Simulation summary

Calculations on RbBi2 in P63/mmc with r2SCAN+rVV10 yield an average surface energy of the equilibrium crystal shape of 0.33 J/m2, a fraction of the Wulff shape covered by the predominant {hkl} family of 44 %, a Wulff shape flatness of 1.06, an elongation of the equilibrium crystal habit of 1, a Wulff shape sphericity Ψ of 0.97 and an energy of formation for a particle 5 nanometres in size of -0.254 eV/atom. With r2SCAN, we obtain for orthorhombic KTa$_{4}$BTe$_{4}$ in Ima2, #46 an average surface energy of the equilibrium crystal shape of 0.20 J/m2, a fraction of the Wulff shape covered by the predominant {hkl} family of 76 %, a Wulff shape flatness of 1.43, an elongation of the equilibrium crystal habit of 4.64 and an energy of formation for a particle 5 nanometres in size of -0.624 eV/atom. With r2SCAN+rVV10, we obtain for hexagonal CsAgZn$_{12}$Al$_{2}$ in P$\bar{6}$2m, #189 (remark: with most of the surface rearranged) an average surface energy of the equilibrium crystal shape of 0.56 J/m2, a fraction of the Wulff shape covered by the predominant {hkl} family of 55 %, a Wulff shape flatness of 1.85, an elongation of the equilibrium crystal habit of 1, a Wulff shape sphericity Ψ of 0.84 and an energy of formation for a particle 5 nanometres in size of 0.096 eV/atom. With r2SCAN, we obtain for tetragonal YZrN$_{2}$ in P4/nmm, #129 an average surface energy of the equilibrium crystal shape of 1.17 J/m2, a fraction of the Wulff shape covered by the predominant {hkl} family of 63 %, a Wulff shape flatness of 1.17, an elongation of the equilibrium crystal habit of 1, a Wulff shape sphericity Ψ of 0.80 and an energy of formation for a particle 5 nanometres in size of -1.785 eV/atom. Calculations on Zr4TlC3Sb in R3m with r2SCAN yield an average surface energy of the equilibrium crystal shape of 0.67 J/m2, a fraction of the Wulff shape covered by the predominant {hkl} family of 66 %, a Wulff shape flatness of 4.14, an elongation of the equilibrium crystal habit of 1, a Wulff shape sphericity Ψ of 0.63 and an energy of formation for a particle 5 nanometres in size of -0.658 eV/atom. With r2SCAN+rVV10, we obtain for tetragonal BaSe$_{3}$ in P$\bar{4}$2$_{1}$m, #113 an average surface energy of the equilibrium crystal shape of 0.52 J/m2, a fraction of the Wulff shape covered by the predominant {hkl} family of 31 %, a Wulff shape flatness of 1.2, an elongation of the equilibrium crystal habit of 1, a Wulff shape sphericity Ψ of 0.95 and an energy of formation for a particle 5 nanometres in size of -1.152 eV/atom. With r2SCAN+rVV10, we obtain for hexagonal Na$_{2}$Li$_{2}$Mg$_{2}$Sn$_{6}$B$_{9}$N$_{9}$Se$_{16}$ in P$\bar{6}$m2, #187 an average surface energy of the equilibrium crystal shape of 0.36 J/m2, a fraction of the Wulff shape covered by the predominant {hkl} family of 78 %, a Wulff shape flatness of 7.03, an elongation of the equilibrium crystal habit of 1, a Wulff shape sphericity Ψ of 0.53 and an energy of formation for a particle 5 nanometres in size of -0.922 eV/atom. With r2SCAN+rVV10, we obtain for CsLi2Bi in Pmmn an average surface energy of the equilibrium crystal shape of 0.36 J/m2, a fraction of the Wulff shape covered by the predominant {hkl} family of 41 %, a Wulff shape flatness of 1.21, an elongation of the equilibrium crystal habit of 1, a Wulff shape sphericity Ψ of 0.93 and an energy of formation for a particle 5 nanometres in size of -0.524 eV/atom. Calculations on tetragonal TiSiS in P4/nmm, #129 with r2SCAN yield an average surface energy of the equilibrium crystal shape of 0.72 J/m2, a fraction of the Wulff shape covered by the predominant {hkl} family of 59 %, a Wulff shape flatness of 3.2, an elongation of the equilibrium crystal habit of 1, a Wulff shape sphericity Ψ of 0.74 and an energy of formation for a particle 5 nanometres in size of -0.958 eV/atom. With r2SCAN+rVV10, we obtain for CsCaSb in P4/nmm an average surface energy of the equilibrium crystal shape of 0.34 J/m2, a fraction of the Wulff shape covered by the predominant {hkl} family of 51 %, a Wulff shape flatness of 2.57, an elongation of the equilibrium crystal habit of 1, a Wulff shape sphericity Ψ of 0.79 and an energy of formation for a particle 5 nanometres in size of -0.894 eV/atom. Calculations on CsCa3SiAs in P4/nmm with r2SCAN yield an average surface energy of the equilibrium crystal shape of 0.27 J/m2, a fraction of the Wulff shape covered by the predominant {hkl} family of 60 %, a Wulff shape flatness of 4.13, an elongation of the equilibrium crystal habit of 1 and an energy of formation for a particle 5 nanometres in size of -0.636 eV/atom. With r2SCAN+rVV10, we obtain for CsHf4Nb4Si8Sb4Te4 in Cmmm an average surface energy of the equilibrium crystal shape of 0.69 J/m2, a fraction of the Wulff shape covered by the predominant {hkl} family of 64 %, a Wulff shape flatness of 3.82, an elongation of the equilibrium crystal habit of 1.01, a Wulff shape sphericity Ψ of 0.70 and an energy of formation for a particle 5 nanometres in size of -0.520 eV/atom. Calculations on rhombohedral RbVO$_{2}$ in R$\bar{3}$m, #166 with r2SCAN yield an average surface energy of the equilibrium crystal shape of 0.27 J/m2, a fraction of the Wulff shape covered by the predominant {hkl} family of 72 %, a Wulff shape flatness of 1.46, an elongation of the equilibrium crystal habit of 1, a Wulff shape sphericity Ψ of 0.83 and an energy of formation for a particle 5 nanometres in size of -2.118 eV/atom. With r2SCAN, we obtain for tetragonal BaRh$_{4}$Ir$_{4}$Ga$_{6}$Bi$_{2}$ in P4/mmm, #123 an average surface energy of the equilibrium crystal shape of 0.59 J/m2, a fraction of the Wulff shape covered by the predominant {hkl} family of 66 %, a Wulff shape flatness of 4.21, an elongation of the equilibrium crystal habit of 1, a Wulff shape sphericity Ψ of 0.66 and an energy of formation for a particle 5 nanometres in size of -0.419 eV/atom. With r2SCAN, we obtain for tetragonal NaTa$_{11}$B$_{4}$Bi$_{2}$ in I$\bar{4}$m2, #119 an average surface energy of the equilibrium crystal shape of 0.72 J/m2, a fraction of the Wulff shape covered by the predominant {hkl} family of 76 %, a Wulff shape flatness of 5.96, an elongation of the equilibrium crystal habit of 1 and an energy of formation for a particle 5 nanometres in size of -0.228 eV/atom. Calculations on tetragonal Y$_{2}$O$_{2}$Te in I4/mmm, #139 with r2SCAN+rVV10 yield an average surface energy of the equilibrium crystal shape of 1.03 J/m2, a fraction of the Wulff shape covered by the predominant {hkl} family of 44 %, a Wulff shape flatness of 1.39, an elongation of the equilibrium crystal habit of 1, a Wulff shape sphericity Ψ of 0.92 and an energy of formation for a particle 5 nanometres in size of -3.146 eV/atom. Calculations on hexagonal V$_{12}$N$_{13}$ in P$\bar{6}$m2, #187 with r2SCAN yield an average surface energy of the equilibrium crystal shape of 1.11 J/m2, a fraction of the Wulff shape covered by the predominant {hkl} family of 73 % and an elongation of the equilibrium crystal habit of 1. With r2SCAN, we obtain for SrCaHo2Sb2Se2 in I4/mmm (face: (0 0 1)) an average surface energy of the equilibrium crystal shape of 0.48 J/m2, a fraction of the Wulff shape covered by the predominant {hkl} family of 60 %, a Wulff shape flatness of 1.33, an elongation of the equilibrium crystal habit of 1, a Wulff shape sphericity Ψ of 0.80 and an energy of formation for a particle 5 nanometres in size of -1.640 eV/atom. With r2SCAN+rVV10, we obtain for KTi2W5Bi in P4/nmm an average surface energy of the equilibrium crystal shape of 0.44 J/m2, a fraction of the Wulff shape covered by the predominant {hkl} family of 85 %, a Wulff shape flatness of 11.38, an elongation of the equilibrium crystal habit of 1 and a Wulff shape sphericity Ψ of 0.41. Calculations on tetragonal AlTi$_{33}$N$_{36}$ in P4mm, #99 with r2SCAN yield an average surface energy of the equilibrium crystal shape of 0.41 J/m2, a fraction of the Wulff shape covered by the predominant {hkl} family of 80 %, a Wulff shape flatness of 8.18, an elongation of the equilibrium crystal habit of 1 and a Wulff shape sphericity Ψ of 0.48. Calculations on monoclinic Sc$_{4}$GeTe$_{4}$ in P2$_{1}$/m, #11 with r2SCAN+rVV10 yield an average surface energy of the equilibrium crystal shape of 0.46 J/m2, a fraction of the Wulff shape covered by the predominant {hkl} family of 54 %, a Wulff shape flatness of 2.28, an elongation of the equilibrium crystal habit of 1.19, a Wulff shape sphericity Ψ of 0.76 and an energy of formation for a particle 5 nanometres in size of -1.170 eV/atom. Calculations on hexagonal NaMo$_{3}$Se$_{3}$ in P6$_{3}$/m, #176 with r2SCAN+rVV10 yield an average surface energy of the equilibrium crystal shape of 0.40 J/m2, a fraction of the Wulff shape covered by the predominant {hkl} family of 85 %, a Wulff shape flatness of 1, an elongation of the equilibrium crystal habit of 4.44, a Wulff shape sphericity Ψ of 0.73 and an energy of formation for a particle 5 nanometres in size of -0.654 eV/atom. Calculations on tetragonal Th$_{2}$TiC$_{2}$Se$_{2}$ in I4/mmm, #139 (face: (0 0 1)) with r2SCAN yield an average surface energy of the equilibrium crystal shape of 0.57 J/m2, a fraction of the Wulff shape covered by the predominant {hkl} family of 67 %, a Wulff shape flatness of 3.81, an elongation of the equilibrium crystal habit of 1, a Wulff shape sphericity Ψ of 0.67 and an energy of formation for a particle 5 nanometres in size of -1.166 eV/atom. Calculations on monoclinic KCr$_{15}$S$_{24}$ in P2/m, #10 with r2SCAN yield an average surface energy of the equilibrium crystal shape of 0.21 J/m2, a fraction of the Wulff shape covered by the predominant {hkl} family of 75 %, a Wulff shape flatness of 5.1, an elongation of the equilibrium crystal habit of 1.5 and an energy of formation for a particle 5 nanometres in size of -0.949 eV/atom. With r2SCAN+rVV10, we obtain for monoclinic PbS in C2/c, #15 an average surface energy of the equilibrium crystal shape of 0.33 J/m2, a fraction of the Wulff shape covered by the predominant {hkl} family of 45 %, a Wulff shape flatness of 1.82, an elongation of the equilibrium crystal habit of 1.02, a Wulff shape sphericity Ψ of 0.85 and an energy of formation for a particle 5 nanometres in size of -0.555 eV/atom. With r2SCAN, we obtain for tetragonal CsPr$_{3}$Ru$_{6}$Ir$_{2}$Si$_{6}$Sb$_{2}$ in P$\bar{4}$m2, #115 an average surface energy of the equilibrium crystal shape of 0.68 J/m2, a fraction of the Wulff shape covered by the predominant {hkl} family of 72 %, a Wulff shape flatness of 5.26, an elongation of the equilibrium crystal habit of 1, a Wulff shape sphericity Ψ of 0.61 and an energy of formation for a particle 5 nanometres in size of -0.652 eV/atom. With r2SCAN, we obtain for tetragonal RaNiC$_{2}$ in P4/nmm, #129 an average surface energy of the equilibrium crystal shape of 0.55 J/m2, a fraction of the Wulff shape covered by the predominant {hkl} family of 66 %, a Wulff shape flatness of 1, an elongation of the equilibrium crystal habit of 2.06, a Wulff shape sphericity Ψ of 0.83 and an energy of formation for a particle 5 nanometres in size of 0.056 eV/atom. Calculations on In4N3 in I-4m2 with r2SCAN+rVV10 yield an average surface energy of the equilibrium crystal shape of 1.17 J/m2, a fraction of the Wulff shape covered by the predominant {hkl} family of 48 %, a Wulff shape flatness of 1.72, an elongation of the equilibrium crystal habit of 1 and an energy of formation for a particle 5 nanometres in size of 0.103 eV/atom. Calculations on AgPt3F16 in P-1 with r2SCAN yield an average surface energy of the equilibrium crystal shape of 0.14 J/m2, a fraction of the Wulff shape covered by the predominant {hkl} family of 41 %, a Wulff shape flatness of 1.41, an elongation of the equilibrium crystal habit of 2.25, a Wulff shape sphericity Ψ of 0.71 and an energy of formation for a particle 5 nanometres in size of -1.360 eV/atom. With r2SCAN+rVV10, we obtain for Sr2PN3 in Cmce an average surface energy of the equilibrium crystal shape of 1.07 J/m2, a fraction of the Wulff shape covered by the predominant {hkl} family of 37 %, a Wulff shape flatness of 1.19, an elongation of the equilibrium crystal habit of 1.1, a Wulff shape sphericity Ψ of 0.87 and an energy of formation for a particle 5 nanometres in size of -1.147 eV/atom. With r2SCAN, we obtain for NaHg2AlO4 in P2/c an average surface energy of the equilibrium crystal shape of 0.51 J/m2, a fraction of the Wulff shape covered by the predominant {hkl} family of 56 %, a Wulff shape flatness of 1.05, an elongation of the equilibrium crystal habit of 2, a Wulff shape sphericity Ψ of 0.85 and an energy of formation for a particle 5 nanometres in size of -1.479 eV/atom. With r2SCAN, we obtain for tetragonal Sc$_{4}$Co$_{3}$Cd$_{3}$ in P4/mmm, #123 an average surface energy of the equilibrium crystal shape of 1.24 J/m2, a fraction of the Wulff shape covered by the predominant {hkl} family of 37 %, a Wulff shape flatness of 1.58, an elongation of the equilibrium crystal habit of 1 and an energy of formation for a particle 5 nanometres in size of -0.090 eV/atom.